- Sc₅SbTe₄ (Immm): r2SCAN net moment 0.00 μB/atom
- FeRh₄Si₂ (R-3m): r2SCAN (remark: the magnetic order is undecided) net moment 0.60 μB/atom
- K₃AlTe₃ (P2₁/c): HSE06 net moment 0.00 μB/atom
- Cd₃BeS₄ (Pmn2₁): HSE06 net moment 0.00 μB/atom
- Hg₂CdTe₂S (Cmc2₁): HSE06+D3 net moment 0.00 μB/atom
- K2W2O7 (P21/c): r2SCAN net moment 0.00 μB/atom
- La₄GeTe₃ (I4/mmm): r2SCAN net moment 0.00 μB/atom
- Y₄N₃ (R-3m): r2SCAN net moment 0.00 μB/atom
- Ag₅Zn₄Al (P4/mmm): r2SCAN net moment 0.00 μB/atom
- BaSrZr2O6 (P4/mmm): r2SCANh net moment 0.00 μB/atom
- alpha-GaGeTe: HSE06+D3 net moment 0.00 μB/atom
- LaCu₂Sb₂ (P4/nmm): r2SCAN+rVV10 net moment 0.00 μB/atom
- Hf₃ZrO₈ (I-42m): HSE06 net moment 0.00 μB/atom
- AlTaO₄ (Pbcn): HSE06 net moment 0.00 μB/atom
- Hf₂ZrSiO₈ (I-42m): r2SCAN net moment 0.00 μB/atom
- PdSeS (P212121): r2SCAN+rVV10 net moment 0.00 μB/atom